Task: estimate the LDA+U result for Ba2SbVO6 (P4/mmm) (FM).
Answer: net magnetic moment μ 0.2 Bohr magnetons per atom

Task: estimate the LDA result for NiCoFeMn (P2/m) ((001) in-plane biaxial strain of -2.25%).
Answer: net magnetic moment μ 1.2 Bohr magnetons per atom
As measured, unstrained NiCoFeMn (fcc, Fm-3m) has a saturation moment per atom of 0.19 μB (as-cast, not at 0 K).

Task: estimate the GGA-PBE result for Fe5Sc3C2 (P4/mbm).
Answer: net magnetic moment μ 0.2 Bohr magnetons per atom

Q: What does rVV10 give for manganese(II) telluride (MnTe) (Fm-3m) (remark: not the ground state)?
A: The net magnetic moment μ is 2.2 Bohr magnetons per atom.

Q: What does vdW-DF give for V2PBr (Amm2)?
A: The net magnetic moment μ is 0.0 Bohr magnetons per atom.

Q: What does PBE+U give for Li2Co3NbO8 (P63mc)?
A: The net magnetic moment μ is 0.0 Bohr magnetons per atom.

Q: What does r²SCAN give for CCoTS (Cu2CoSnS4) (Fmm2) (under uniaxial strain of +3% in the [010] direction)?
A: The net magnetic moment μ is 0.0 Bohr magnetons per atom.

Task: estimate the WC result for RhCoAs (Pnma).
Answer: net magnetic moment μ 0.1 Bohr magnetons per atom

Q: What does HSE06 give for AlFeLa2O6 (Fm-3m) (at a pressure of 2.5 GPa)?
A: The net magnetic moment μ is 0.3 Bohr magnetons per atom.

Q: What does HSE03 give for Mo2VCsO8 (P-3m1) (at a pressure of 8 GPa)?
A: The net magnetic moment μ is 0.2 Bohr magnetons per atom.

Task: estimate the RPBE result for FeRuBi2O6 (R3).
Answer: net magnetic moment μ 0.4 Bohr magnetons per atom

Task: estimate the AM05 result for CuVSSe (Pmm2) (+0.5% biaxial strain in the (001) plane).
Answer: net magnetic moment μ 0.5 Bohr magnetons per atom

Q: What does LDA give for CrVO4-type PVO4 (FM)?
A: The net magnetic moment μ is 0.3 Bohr magnetons per atom.

Task: estimate the GGA-PBEsol result for Ni2AuAg (Pmm2).
Answer: net magnetic moment μ 0.2 Bohr magnetons per atom

Q: What does PW91 give for MnTaO2S2 (Pm) (at 8 GPa)?
A: The net magnetic moment μ is 0.7 Bohr magnetons per atom.

Q: What does r²SCAN give for AlAgCo (P3m1) ((0001) in-plane biaxial strain of +0.8%)?
A: The net magnetic moment μ is 0.5 Bohr magnetons per atom.

Q: What does GGA-PBEsol give for HgMnPI (P3m1)?
A: The net magnetic moment μ is 0.7 Bohr magnetons per atom.

Task: estimate the WC result for LiBaTiH6 (F-43m).
Answer: net magnetic moment μ 0.1 Bohr magnetons per atom

Q: What does GGA-PBE give for Co9NbTaTi (Amm2) (under uniaxial strain of +2% in the [100] direction, other dimensions fixed) (remark: doubtful)?
A: The net magnetic moment μ is 0.5 Bohr magnetons per atom.

Q: What does GGA-PBE give for PdNi (P4mm)?
A: The net magnetic moment μ is 0.5 Bohr magnetons per atom.

Task: estimate the GGA-PBE result for Pt2Co3Re3 (Amm2).
Answer: net magnetic moment μ 0.6 Bohr magnetons per atom

Q: What does GGA-PBEsol give for Ba2LiOsO6 (Fm-3m) (-0.75% biaxial strain in the (111) plane) (remark: doubtful: the smearing may have much effect on the result)?
A: The net magnetic moment μ is 0.0 Bohr magnetons per atom.

Task: estimate the GGA-PBE result for L12 Ni3Fe (Pm-3m).
Answer: net magnetic moment μ 1.2 Bohr magnetons per atom
Experimentally, it has a saturation moment per atom of 1.2 μB (Cu3Au type, 0 K, ordered state).

Task: estimate the PBE+U result for CrK2RbO3 (C2/m).
Answer: net magnetic moment μ 0.0 Bohr magnetons per atom

Task: estimate the r²SCAN result for a nanosheet of vanadium(IV) sulfide (VS2) (remark: doubtful).
Answer: net magnetic moment μ 0.2 Bohr magnetons per atom

Task: estimate the PBE+U result for Mn2Sr2O5 (Pbam) ((010) in-plane biaxial strain of -1.5%) (remark: not the ground state).
Answer: net magnetic moment μ 0.9 Bohr magnetons per atom

Q: What does optB88-vdW give for TiCa3CAs2 (P-6m2) (remark: not the ground state)?
A: The net magnetic moment μ is 0.2 Bohr magnetons per atom.

Q: What does r²SCAN give for NbVLiO4 (P4322) (remark: not the ground state)?
A: The net magnetic moment μ is 0.4 Bohr magnetons per atom.

Task: estimate the r²SCAN result for Fe5NaO8 (R-3m).
Answer: net magnetic moment μ 0.4 Bohr magnetons per atom

Task: estimate the HSE06 result for Ce2BeAs2Te (P-6m2).
Answer: net magnetic moment μ 0.3 Bohr magnetons per atom

Task: estimate the GGA-PBEsol result for PdFe3Li3O8 (R-3m) ((0001) in-plane biaxial strain of -1.6%).
Answer: net magnetic moment μ 1.0 Bohr magnetons per atom

Task: estimate the r²SCAN result for a nanosheet of vanadium(IV) telluride (VTe2).
Answer: net magnetic moment μ 0.3 Bohr magnetons per atom